Computed values

## the product complex of the gas-phase ligand exchange Ti(CH3)2I2 + Al(CH3)3 → Ti(CH3)3I + Al(CH3)2I, singlet
ωB97X-D3(BJ) results
separation of the aluminum and iodine atoms between which the reaction forms a bond: 2.62 Å
Al-I MBO (bond formed on reaction): 0.64